compound  symmetry  method  result  experiment
monoclinic SICl₂  C2/m  r2SCAN+rVV10  volumetric mass density 2.87 g/cc; E_hull (compound itself excluded from the hull) 119 meV atom⁻¹; atomisation energy per atom 1.93 eV per atom  -
trigonal LiTi₂N₃  P3̄m1  r2SCAN+D4  volumetric mass density 4.21 g/cc  -
rhombohedral BaCuF  R3̄m  DFT-r2SCAN  volumetric mass density 5.40 g/cc; E_hull (compound itself excluded from the hull) 103 meV atom⁻¹; atomisation energy per atom 4.27 eV per atom; total density of states (TDOS) at EF 0.26 per eV per atom  -
rhombohedral Rb₂K₂BeP₂  R3̄m  r2SCAN+rVV10  volumetric mass density 2.26 g/cc; E_hull (compound itself excluded from the hull) 1 meV atom⁻¹; atomisation energy per atom 2.57 eV per atom  -
hexagonal Y₂IrBr₂  P6₃/mmc  vdW-DF3-opt2  volumetric mass density 6.51 g/cc; E_hull (compound itself excluded from the hull) 104 meV atom⁻¹; total density of states (TDOS) at EF 0.75 per eV per atom  -
orthorhombic AlO(OH)  Pmn2₁  r2SCAN+D4  volumetric mass density 3.56 g/cc; E_hull (compound itself excluded from the hull) 24 meV atom⁻¹  density 3.533 g/cm³ (δ)
tetragonal ScAsSe  P4/nmm  rev-vdW-DF2  volumetric mass density 5.66 g/cc; E_hull (compound itself excluded from the hull) 3 meV atom⁻¹; total density of states (TDOS) at EF 0.21 per eV per atom  -
SrCu  P63/mmc  rev-vdW-DF2  volumetric mass density 4.13 g/cc; E_hull (compound itself excluded from the hull) -25 meV atom⁻¹; total density of states (TDOS) at EF 0.57 per eV per atom  -
tetragonal NaAu₄Cd₂  I4/mmm  DFT-r2SCAN  volumetric mass density 12.31 g/cc; E_hull (compound itself excluded from the hull) 12 meV atom⁻¹; atomisation energy per atom 2.69 eV per atom; total density of states (TDOS) at EF 0.20 per eV per atom  -
MgF  P4/nmm  DFT-r2SCAN  volumetric mass density 2.50 g/cc; E_hull (compound itself excluded from the hull) 283 meV atom⁻¹; atomisation energy per atom 3.89 eV per atom; total density of states (TDOS) at EF 0.13 per eV per atom  -
monoclinic LiFe₂Co₂P₁₂  C2/m  DFT-r2SCAN  volumetric mass density 4.38 g/cc; E_hull (compound itself excluded from the hull) 20 meV atom⁻¹; atomisation energy per atom 4.05 eV per atom; total density of states (TDOS) at EF 0.28 per eV per atom  -
cubic ZrAu  Pm3̄m  DFT-PBEsol  volumetric mass density 12.35 g/cc; total density of states (TDOS) at EF 1.34 per eV per atom  -
orthorhombic BaMg₂Se₂S  Cmc2₁  DFT-r2SCAN  volumetric mass density 3.46 g/cc; E_hull (compound itself excluded from the hull) 110 meV atom⁻¹; atomisation energy per atom 3.98 eV per atom  -
MgZnSi  F-43m  DFT-r2SCAN  volumetric mass density 3.70 g/cc; E_hull (compound itself excluded from the hull) 134 meV atom⁻¹; atomisation energy per atom 2.62 eV per atom; total density of states (TDOS) at EF 0.14 per eV per atom  -
hexagonal KPbLaF₆  P6̄  r2SCAN+rVV10  volumetric mass density 6.04 g/cc; E_hull (compound itself excluded from the hull) -6 meV atom⁻¹; atomisation energy per atom 5.09 eV per atom  -
Lu2GeI2  R-3m  vdW-DF3-opt2  volumetric mass density 7.41 g/cc; E_hull (compound itself excluded from the hull) -51 meV atom⁻¹  -
hexagonal KNbO₂  P6₃/mmc  rev-vdW-DF2  volumetric mass density 5.39 g/cc; E_hull (compound itself excluded from the hull) 8 meV atom⁻¹  -
orthorhombic Pd₃S  Cmcm  r2SCAN+rVV10  volumetric mass density 9.43 g/cc; E_hull (compound itself excluded from the hull) 2 meV atom⁻¹; atomisation energy per atom 4.37 eV per atom; total density of states (TDOS) at EF 0.25 per eV per atom  Pd3S (orthorhombic high-temperature phase, Ama2): density 9.58 g/cm³ (quenched, direct density measurement)
orthorhombic Mg₂NbB₄  Immm  DFT-r2SCAN  volumetric mass density 4.14 g/cc; atomisation energy per atom 5.28 eV per atom; total density of states (TDOS) at EF 0.174 per eV per atom  -
monoclinic Na₃Sb₂Br₉  C2  r2SCAN+rVV10  volumetric mass density 3.87 g/cc; atomisation energy per atom 2.68 eV per atom  -
rhombohedral KBiO₂  R3̄m  r2SCAN+rVV10  volumetric mass density 6.77 g/cc; E_hull (compound itself excluded from the hull) 114 meV atom⁻¹; atomisation energy per atom 3.72 eV per atom  -
hexagonal YAl₂C₂  P6₃/mmc  DFT-r2SCAN  volumetric mass density 4.30 g/cc; atomisation energy per atom 5.74 eV per atom; total density of states (TDOS) at EF 0.181 per eV per atom  -
tetragonal NaLaTe₂  P4̄2₁m  DFT-r2SCAN  volumetric mass density 4.81 g/cc; atomisation energy per atom 3.96 eV per atom  -
tetragonal LiCu₂VS₄  P4̄2m  DFT-r2SCAN  volumetric mass density 3.05 g/cc; E_hull (compound itself excluded from the hull) -5 meV atom⁻¹; atomisation energy per atom 4.14 eV per atom  -